Compound; Symmetry; System; Method; Remark; Result; measured
Ti₄NbZr₃Ge₄; Amm2; -; GGA-PBEsol; -; volume 17.1 Å³ per atom; -
PtPdSi4; P4/mmm; at 15 GPa; LDA; without LO-TO splitting; highest zone-center phonon 476 cm⁻¹; -
In2GeTe; I-42d; -; MACE-MPA-0 (machine-learned potential); -; formation energy -0.14 eV per atom; -
SrCa2LaNi; P4/mmm; -1.5% biaxial strain in the (100) plane; MS1; -; "density of states within about 0.2 eV of the Fermi level 0.711 states/eV per atom; energy relative to the unstrained cell 3.767 meV/atom; mean in-plane stress, positive in tension -1.053 GPa"; -
Cu₅W; R32; with the lattice vectors of WPt₅; r²SCAN; -; "spin polarisation near the Fermi level 25.65 %; largest spin moment on one atom 1.138 μB"; -
Hf₆N₂O; P3̄1m; -; BLYP; doubtful: it includes the strain energy of another functional's geometry; formation energy -1.45 eV per atom; -
Sn₂Si₂CGe₃; Amm2; at p = 8 GPa; GGA-PBEsol; -; lowest optical phonon at the zone centre (negative if imaginary) 15.80 cm⁻¹; -
BaCu2AlS4; I-42m; -; GGA-PBEsol; -; volume 20.2 Å³ per atom; -
Au₅Sc; F4̄3m; -; GGA-PBEsol; without LO-TO splitting; highest zone-center phonon 254 cm⁻¹; -
CdZn5SSe5; Cm; -; GGA-PBEsol; doubtful; "mean electronic relative permittivity 7.147; long-wavelength refractive index (mean over directions) 2.673"; -
SnZnNa₂SeTe₃; Cm; -; HISS; -; calculated smallest direct gap 1.425 eV; -
ZnSi; P2₁/m; -; GGA-PBEsol; -; "density of states within about 0.2 eV of the Fermi level 0.210 states/eV per atom; Drude plasma energy (mean over directions) 4.860 eV; resistivity times mean free path, ρλ (mean over directions) 19.64 10⁻¹⁶ Ω m²"; -
SrCaNI; P-6m2; -; GGA-PBEsol; -; volume 24.1 Å³ per atom; -
HfYB₄; P6/mmm; m/n superlattice, m = 1, n = 1; rMS-RPBEl; -; volume 11.0 Å³ per atom; -
Ge₃C; P3̄m1; -; LDA; -; bulk modulus 103 GPa; -
Ga₂PtMg₆; P6̄2m; -; PET-OMat-S (machine-learned potential); -; lowest optical phonon at the zone centre (negative if imaginary) 64.20 cm⁻¹; -
AlGa₄In₂P₇; Imm2; +2% axial strain in the [100] direction; r²SCAN; -; "longest distance from Ga to its first shell of neighbours 2.400 Å; mean transverse strain -0.475 %"; -
AlPS₄; I4̄; (001) in-plane biaxial strain of +1.5%, no out-of-plane cell relaxation; r²SCAN; -; "mean distance to the nearest neighbour 2.089 Å; shortest distance from P to its first shell of neighbours 2.052 Å; longest distance from P to its first shell of neighbours 2.052 Å"; -
PdNi₃Nb₄Ta₄; I4mm; -; HISS; -; calculated band gap 0.00 eV; -
SnMg3O4; P-4m2; -; r²SCAN; -; formation energy -2.26 eV per atom; -
Au₄Ag₄SeS₃; Cm; -; GGA-PBEsol; -; highest zone-centre vibration of the computed cell 320.0 cm⁻¹; -
Ni₃Co; R3̄m; (0001) in-plane biaxial strain of +2.4%, no out-of-plane cell relaxation; HISS; -; magnetic moment 1.21 μB per atom; unstrained Co0.25Ni0.75 (alloy, fcc, Fm-3m): saturation moment per atom = 0.876 μB (298 K)
Mg2C; Fm-3m; +2.25% biaxial strain in the (110) plane, other dimensions held; r²SCAN; -; static dielectric constant 16.8; -
InKCl₃; R3; (0001) in-plane biaxial strain of +1%, no out-of-plane cell relaxation; GGA-PBEsol; -; calculated band gap 1.99 eV; -
TaPtGa; F-43m; +2% uniaxial strain along [110]; r²SCAN; -; volume 18.3 Å³ per atom; -
Cs2YbCl4; I4/mmm; -0.75% biaxial strain in the (001) plane; TASK; 4f levels left out; calculated band gap 7.77 eV; -
Mo₂W; Fd3̄m; with the lattice vectors of WCr₂; r²SCAN; -; density of states within about 0.2 eV of the Fermi level 0.890 states/eV per atom; -
Ni₄Pt₂Mn₂Fe; Immm; -; GGA-PBEsol; not the ground state; "density 12.24 g/cm³; mean distance to the nearest neighbour 2.509 Å; lattice constant a 3.559 Å; lattice constant b 7.702 Å; lattice constant c 7.830 Å; mean distance from Pt to its 12 nearest neighbours 2.590 Å"; -
Bi₂Y₂GdLa; C2/m; -; GGA-PBEsol; -; "density of states within about 0.4 eV of the Fermi level 1.037 states/eV per atom; spin polarisation near the Fermi level -13.03 %; highest zone-centre vibration of the computed cell 142.1 cm⁻¹; largest spin moment on one atom 7.233 μB; energy of mixing from LaYBi and GdYBi in the I4/mmm structure 14.31 meV/atom"; -
ZrMo3CN3; Amm2; -; rSCAN; doubtful: it includes the strain energy of another functional's geometry; formation energy -0.59 eV per atom; -
SnGa₂Ni₂; P3̄m1; -; r²SCAN; -; lowest optical phonon at the zone centre (negative if imaginary) 95.26 cm⁻¹; -
Ga₂AgLiS₄; I4̄; with the lattice vectors of LiAgGa₂Se₄; HSE; -; calculated smallest direct gap 2.652 eV; -